r2SCAN ΔSCF run on monoclinic HfO2, interstitial titanium, charge +4, atom: O with 1 Ti at 1.83 Å and 3 Hf at 2.22 to 2.26 Å, 1.8 Å from the defect (remark: such values missed their lab check) finished: ΔE_B(O 1s) relative to the same site in the perfect lattice = 2.09 eV, O 1s core-level shift with respect to the site-averaged pristine bulk value = 1.85 eV, initial-state component of the oxygen 1s XPS chemical shift, referenced to the same crystallographic site in the defect-free host = 2.31 eV, final-state relaxation contribution to the O 1s BE shift from the perfect-lattice value at the same site = -0.22 eV
PBEsol ΔSCF on r2SCAN geometries run on quartz (SiO2) in P3_221, no. 154, silicon-site arsenic complexed with silicon-site hafnium, charge +1, atom: O with 1 As at 1.67 Å and 1 Hf at 1.99 Å, 1.7 Å from the defect (remark: such values missed their lab check) finished: O 1s core-level shift relative to the perfect crystal = 1.24 eV
LAK ΔSCF on r2SCAN geometries run on In-Ga-Zn oxide (amorphous, 3:1:1 metal atomic ratio), O atom (of a hydroxyl; neighbours In at 2.12 Å (which has 7 O), In at 2.18 Å (6 O); H at 0.992 Å; 0.99 Å from the defect) at interstitial H (charge +1; as a hydroxyl; nearest metals In at 2.4 Å, In at 2.8 Å, Zn at 2.8 Å, In at 2.8 Å and In at 2.9 Å) (remark: a learned potential made the glass; without the cell's charged background, about 0.2 eV higher per unit of positive charge) finished: O 1s core-level binding energy shift relative to the O average in the defect-free film = 1.11 eV
r2SCAN ΔSCF run on In-Ga-Zn oxide (amorphous, 5:1:6 metal atomic ratio), O atom (of a hydroxyl; neighbours Zn at 2.04 Å (which has 5 O), Zn at 2.09 Å (4 O), In at 2.22 Å (6 O); H at 1.011 Å; 1.01 Å from the defect) at an O vacancy holding two H (charge +2; as one H on metal and a hydroxyl; the missing O was bonded to 2 In and 1 Ga; nearest metals Ga at 1.7 Å, In at 2.1 Å, Zn at 3.2 Å, In at 3.3 Å and Zn at 3.4 Å) (remark: a learned potential made the glass; without the cell's charged background, about 0.2 eV higher per unit of positive charge) finished: O 1s core-level binding energy shift relative to the O average in the defect-free film = 1.46 eV
HSE06 ΔSCF on r2SCAN geometries run on amorphous InGaZnO4 quenched at 270 K/ps, O atom (of a hydroxyl; neighbours Ga at 1.96 Å (which has 5 O), Ga at 1.99 Å (5 O); H at 0.982 Å; 0.98 Å from the defect) at interstitial H (charge -1; as a hydroxyl; nearest metals Ga at 2.6 Å, Zn at 2.6 Å, Ga at 2.7 Å, Zn at 2.7 Å and In at 3.0 Å) (remark: a learned potential made the glass; it may ionize in a larger cell; metals trap two of the electrons, and in HSE06 such forms are almost never as stable as charge +1; includes a lasting rearrangement of the glass; without the cell's charged background, about 0.2 eV higher per unit of positive charge) finished: O 1s core-level binding energy shift relative to the O average in the defect-free film = 0.92 eV
HSE06 ΔSCF on r2SCAN geometries run on rutile SnO2, tin-site zirconium, charge 0, atom: O with 2 Sn at 2.05 to 2.07 Å and 1 Zr at 2.09 Å, 2.1 Å from the defect (remark: such values missed their lab check) finished: O 1s core-level shift relative to the perfect crystal = -0.18 eV
HSE06 ΔSCF run on amorphous Al2O3 capped with amorphous HfO2, O atom (bonded to 4 Hf at 2.11 to 2.53 Å; 4.5 Å from the defect's centre; 3.4 Å into the amorphous HfO2 from the interface) at an O vacancy (charge +2; 4.1 Å into the amorphous HfO2 from the interface) in a stack (remark: atoms' shifts narrowly missed their lab check; one small model of the interface) finished: O 1s BE shift vs. the same atom without the defect = 0.35 eV
HSE06 ΔSCF run on monoclinic-phase (001) HfO2 on top of a-SiO2, O atom (bonded to 1 Si at 1.57 Å and 1 Hf at 1.94 Å with an angle of 162°; 2.8 Å from the defect's centre; 0.7 Å into the amorphous SiO2 from the interface) at an O vacancy (charge 0; 1.8 Å into the monoclinic HfO2 from the interface) in a stack (remark: atoms' shifts narrowly missed their lab check; one small model of the interface) finished: O 1s BE shift vs. the same atom without the defect = -0.09 eV
PBEsol ΔSCF on r2SCAN+rVV10 geometries run on hydroxylated m-ZrO2(-111) at a bridging OH coverage of 4.5 nm⁻², O atom (in C2F3O2; bonded to C, and to Zr of the surface; one of 2 alike) of the adsorbed product of the step OH* + CF3COOH → O2CCF3* + H2O, θ = 0.75 nm⁻² (remark: not checked against measurements; the product may have lower forms) finished: O 1s BE shift (reference: O attached to C in CF3COOH vapor) = -2.36 eV
PBEsol ΔSCF on HSE06 geometries run on SiO2 film on the Si(111) substrate, O atom (bonded to 2 Si at 1.59 to 1.60 Å with an angle of 167°; 3.0 Å from the defect's centre; 5.9 Å into the amorphous SiO2 from the interface) at interstitial H (charge +1; 5.1 Å into the amorphous SiO2 from the interface) in a stack (remark: atoms' shifts narrowly missed their lab check; one small model of the interface) finished: O 1s BE shift vs. the same atom without the defect = 0.76 eV, O 1s initial-state shift referenced to the same atom without the defect = 0.80 eV, screening part of the defect-induced O 1s core-level shift (same atom, with vs. without the defect) = -0.04 eV
r2SCAN ΔSCF on r2SCAN+rVV10 geometries run on Si(100)-(2×1), with one OH and one H on each dimer, and every OH on the same side of the row, O atom (in C5H2F6O2; bonded to H and C; accepting an H bond from O, donating an H bond to O) of reacted hexafluoroacetylacetone (enol) (inserted into a surface Si-Si bond), coverage 0.85 per nm² (remark: not checked against measurements; other products may be lower) finished: core-level O 1s binding-energy shift (relative to O bonded to H and C in gaseous Hhfac) = -2.16 eV, initial-state part of the O 1s shift (relative to O bonded to H and C in gaseous Hhfac) = -0.85 eV, final-state (screening) part of the O 1s shift (relative to O bonded to H and C in gaseous Hhfac) = -1.31 eV
LAK ΔSCF on r2SCAN geometries run on In-Ga-Zn oxide (amorphous, 1:3:2 metal atomic ratio), O atom (neighbours Ga at 1.86 Å (which has 3 O), Zn at 2.08 Å (4 O), In at 2.29 Å (6 O), In at 2.47 Å (6 O); 2.44 Å from the defect) at an O vacancy holding one H (charge +1; as H on metal; the missing O was bonded to 1 In and 3 Ga; nearest metals Ga at 1.6 Å, Ga at 2.3 Å, In at 2.4 Å, Ga at 2.5 Å and Ga at 3.1 Å) (remark: not checked against measurements; a learned potential made the glass; without the cell's charged background, about 0.2 eV higher per unit of positive charge) finished: O 1s core-level binding energy shift relative to the O average in the defect-free film = -0.09 eV
r2SCAN ΔSCF run on In-Ga-Zn oxide (amorphous, 4:2:3 metal atomic ratio), O atom (neighbours Ga at 1.85 Å (which has 4 O), Ga at 1.86 Å (4 O), In at 2.19 Å (6 O)), melt-quench model no. 5, without defects (remark: not checked against measurements; a learned potential made the glass) finished: O 1s core-level binding energy shift relative to the O average in the defect-free film = 0.10 eV
PBEsol ΔSCF on r2SCAN+rVV10 geometries run on O-covered Mo(110) (0.50 ML, threefold sites, 2×1), O atom (bonded to C, and to Mo of the surface) of intact adsorbed RuCpEt(CO)2, θ = 0.89 nm⁻² (remark: not checked against measurements) finished: core-level O 1s binding-energy shift (relative to O bonded to C in gaseous RuCpEt(CO)2, after adding the adsorbate-free surface's work function) = -2.08 eV
r2SCAN ΔSCF run on amorphous indium-gallium oxide (2:1 In:Ga), O atom (neighbours Ga at 1.80 Å (which has 4 O), Ga at 1.81 Å (4 O); 1.99 Å from the defect) at an O vacancy (charge 0; the missing O was bonded to 2 In and 1 Ga; nearest metals In at 1.7 Å, In at 1.7 Å, Ga at 2.6 Å, Ga at 3.1 Å and Ga at 3.3 Å) (remark: not checked against measurements; a learned potential made the glass; it may ionize in a larger cell) finished: O 1s core-level binding energy shift relative to the O average in the defect-free film = -0.62 eV
r2SCAN ΔSCF run on In-Ga-Zn oxide (amorphous, 2:1:2 metal atomic ratio), O atom (neighbours Zn at 1.91 Å (which has 4 O), Zn at 1.99 Å (3 O), In at 2.10 Å (6 O), Zn at 2.13 Å (5 O); 2.97 Å from the defect) at interstitial H (charge -1; as H on metal; nearest metals Zn at 1.6 Å, Zn at 1.7 Å, Ga at 2.8 Å, Zn at 3.3 Å and Ga at 3.3 Å) (remark: not checked against measurements; a learned potential made the glass; usually not the lowest form at this charge; without the cell's charged background, about 0.2 eV higher per unit of positive charge) finished: O 1s core-level binding energy shift relative to the O average in the defect-free film = 0.11 eV
HSE06 ΔSCF on r2SCAN+rVV10 geometries run on clean AlN(10-10), O atom (in CH3O; bonded to C, and to Al of the surface) of reacted MeOH (split into CH3O (on Al) and H (on N)), θ = 1.08 nm⁻² (remark: not checked against measurements; other products may be lower) finished: O 1s core-level shift relative to O bonded to H and C in gas-phase methanol = -3.74 eV
r2SCAN ΔSCF on r2SCAN+rVV10 geometries run on bare Ru(0001), O atom (bonded to C and Al, and to Ru of the surface) of intact adsorbed AlMe2(OiPr), coverage 0.99 per nm² (remark: not checked against measurements; at best metastable, as a reacted form is lower) finished: core-level O 1s binding-energy shift (relative to O bonded to C and Al in gaseous AlMe2(OiPr), after adding the adsorbate-free surface's work function) = -0.34 eV, initial-state part of the O 1s shift (relative to O bonded to C and Al in gaseous AlMe2(OiPr), after adding the adsorbate-free surface's work function) = 2.31 eV, final-state (screening) part of the O 1s shift (relative to O bonded to C and Al in gaseous AlMe2(OiPr), after adding the adsorbate-free surface's work function) = -2.65 eV
LAK ΔSCF on r2SCAN geometries run on In-Ga-Zn oxide (amorphous, 2:3:1 metal atomic ratio), O atom (of a hydroxyl; neighbours Ga at 1.88 Å (which has 5 O), In at 2.21 Å (6 O); H at 0.971 Å; 0.97 Å from the defect) at interstitial H (charge +1; as a hydroxyl; nearest metals Ga at 2.4 Å, In at 2.4 Å, Zn at 2.5 Å, Ga at 2.6 Å and Ga at 2.9 Å) (remark: a learned potential made the glass; without the cell's charged background, about 0.2 eV higher per unit of positive charge) finished: O 1s core-level binding energy shift relative to the O average in the defect-free film = 1.93 eV
r2SCAN ΔSCF on HSE06 geometries run on nitrided SiO2/4H-SiC (polar faces), O atom (bonded to 1 C at 1.44 Å and 1 Si at 1.63 Å with an angle of 133°; 0.7 Å into the amorphous SiO2 from the interface at the C face (000-1) of 4H-SiC) in a stack (remark: atoms' shifts narrowly missed their lab check; one small model of the interface) finished: O 1s XPS peak shift towards higher binding energy from the average position inside the amorphous SiO2 = -0.33 eV
PBEsol ΔSCF on r2SCAN+rVV10 geometries run on hydroxylated wurtzite ZnO(0001) (5.6 bridging OH/nm²), O atom (in ClMoO2; bonded to Mo) of the adsorbed product of the step O-H* + MoO2Cl2 → O-MoO2Cl* + HCl, θ = 0.92 nm⁻² (remark: not checked against measurements; the slab has an unscreened polarization field; the product may have lower forms; less sure, as electrons probably drifted into a level that the hole pulls down) finished: O 1s BE shift (reference: O attached to Mo in MoO2Cl2 vapor) = -4.38 eV
r2SCAN ΔSCF on r2SCAN+rVV10 geometries run on bare Ir(111), O atom (bonded to C and Si, and to Ir of the surface) of intact adsorbed SiMe3(OMe), coverage 0.98 per nm² (remark: not checked against measurements) finished: core-level O 1s binding-energy shift (relative to O bonded to C and Si in gaseous SiMe3(OMe), after adding the adsorbate-free surface's work function) = -0.12 eV, initial-state part of the O 1s shift (relative to O bonded to C and Si in gaseous SiMe3(OMe), after adding the adsorbate-free surface's work function) = 2.53 eV, final-state (screening) part of the O 1s shift (relative to O bonded to C and Si in gaseous SiMe3(OMe), after adding the adsorbate-free surface's work function) = -2.65 eV
PBEsol ΔSCF on r2SCAN+rVV10 geometries run on clean TiN(100), O atom (in C5H2F5O2; bonded to C, and to Ti of the surface; accepting an H bond from O) of reacted hexafluoroacetylacetone (enol) (split into C5H2F5O2 (on Ti) and F (on Ti)), θ = 0.86 nm⁻² (remark: not checked against measurements; other products may be lower) finished: core-level O 1s binding-energy shift (relative to O bonded to C in gaseous Hhfac, after adding the adsorbate-free surface's work function) = -4.02 eV
r2SCAN ΔSCF run on beta-Ga2O3, oxygen-site sulfur complexed with a vacancy on the oxygen sublattice, charge +2, on the O site with 4 Ga at 1.87 to 2.07 Å and the O site with 3 Ga at 1.84 to 1.94 Å, atom: O with 4 Ga at 1.88 to 2.06 Å, 4.6 Å from the defect (remark: such values missed their lab check) finished: ΔE_B(O 1s) relative to the same site in the perfect lattice = 1.13 eV, O 1s core-level shift with respect to the site-averaged pristine bulk value = 0.90 eV, initial-state component of the oxygen 1s XPS chemical shift, referenced to the same crystallographic site in the defect-free host = 1.28 eV, final-state relaxation contribution to the O 1s BE shift from the perfect-lattice value at the same site = -0.15 eV
PBEsol ΔSCF on r2SCAN+rVV10 geometries run on pristine Cu(111), O atom (bonded to 3 Cu of the surface) of adsorbed atomic O, θ = 1.14 nm⁻² (remark: not checked against measurements) finished: oxygen 1s core-electron binding energy shift (ΔCEBE) from O bonded to 2 H in gaseous H2O, after addition of the work function of the surface without adsorbate = -5.94 eV
HSE06 ΔSCF on r2SCAN geometries run on amorphous In-Zn oxide (In:Zn = 2:1), O atom (neighbours Zn at 2.05 Å (which has 4 O), In at 2.05 Å (5 O), Zn at 2.07 Å (4 O), In at 2.28 Å (5 O); 2.5 Å from the defect) at an O vacancy (charge +2; the missing O was bonded to 1 In and 3 Zn; nearest metals Zn at 2.0 Å, Zn at 2.0 Å, Zn at 2.3 Å, In at 2.7 Å and In at 3.3 Å) (remark: not checked against measurements; a learned potential made the glass; without the cell's charged background, about 0.2 eV higher per unit of positive charge) finished: O 1s core-level binding energy shift relative to the O average in the defect-free film = 0.27 eV
LAK ΔSCF on r2SCAN geometries run on TaN(001)/amorphous HfO2/TaN(001) with an excess of 4.8 O atoms nm⁻², O atom (bonded to 2 Ta at 2.16 to 2.23 Å and 2 Hf at 2.22 to 2.31 Å; 1.8 Å from the defect's centre; 1.9 Å into the amorphous HfO2 from the electrode's outer plane) at an O vacancy (2.0 Å into the amorphous HfO2 from the electrode's outer plane) in a stack (remark: atoms' shifts narrowly missed their lab check; one small model of the interface; the stack has a lower, rebuilt form; includes a wider rearrangement of the stack; atoms move off their sites; a lower structure may be missing) finished: O 1s BE shift vs. the same atom without the defect = 0.08 eV
PBEsol ΔSCF on r2SCAN+rVV10 geometries run on hydroxyl-terminated α-Al2O3(0001) at a bridging OH coverage of 15.3 nm⁻², O atom (in C9H21O3Ti; bonded to C and Ti; accepting an H bond from O; one of 3 alike) of the adsorbed product of the step O-H* + Ti(OiPr)4 → O-Ti(OiPr)3* + iPrOH, θ = 0.73 nm⁻² (remark: not checked against measurements; the product may have lower forms) finished: core-level O 1s binding-energy shift (relative to O bonded to C and Ti in gaseous Ti(OiPr)4) = -1.64 eV
PBEsol ΔSCF on HSE06 geometries run on In-terminated InAs(001) capped with Al2O3, O atom (bonded to 2 Al at 1.72 to 1.74 Å with an angle of 126°; 5.6 Å into the amorphous Al2O3 from the interface) in a stack (remark: atoms' shifts narrowly missed their lab check; one small model of the interface) finished: O 1s XPS peak shift towards higher binding energy from the average position inside the amorphous Al2O3 = -1.01 eV, initial-state (IS) term of the O 1s core-level shift (CLS) with the mean line inside the amorphous Al2O3 taken as zero = -0.82 eV, O 1s final-state shift vs. the mean BE inside the a-Al2O3 layer = -0.19 eV
LAK ΔSCF on r2SCAN geometries run on amorphous HfO2 between Ru(0001) electrodes, O atom (bonded to 3 Hf at 2.15 to 2.20 Å and 1 Ru at 2.17 Å; 2.2 Å into the amorphous HfO2 from the electrode's outer plane) in a stack (remark: atoms' shifts narrowly missed their lab check; one small model of the interface; the stack has a lower, rebuilt form; the shift's zero is unsure by a few tenths of an eV) finished: ΔE_B(O 1s) relative to the a-HfO2 average taken 3–5.5 Å from the metal electrode = -0.10 eV
r2SCAN ΔSCF on HSE06 geometries run on HfO2/N-incorporated SiO2 on (001) silicon, O atom (bonded to 2 Si at 1.65 to 1.66 Å with an angle of 142°; 1.7 Å from the defect's centre; 0.1 Å into the amorphous SiO2 from the Si/SiO2 interface at the channel's upper face) at a Si dangling bond (backed by two Si and one O) (charge 0; spin moment 1 μB; 0.4 Å into the Si from the Si/SiO2 interface at the channel's upper face) in a stack (remark: atoms' shifts narrowly missed their lab check; one small model of the interface; the mean of any spin-split line) finished: O 1s BE shift vs. the same atom without the defect = -0.07 eV
LAK ΔSCF on r2SCAN geometries run on In-Ga-Zn oxide (amorphous, 10:1:1 metal atomic ratio), O atom (neighbours Ga at 1.88 Å (which has 4 O), In at 2.05 Å (5 O), Zn at 2.18 Å (5 O), In at 2.22 Å (6 O)), melt-quench model no. 4, without defects (remark: not checked against measurements; a learned potential made the glass) finished: O 1s core-level binding energy shift relative to the O average in the defect-free film = 0.15 eV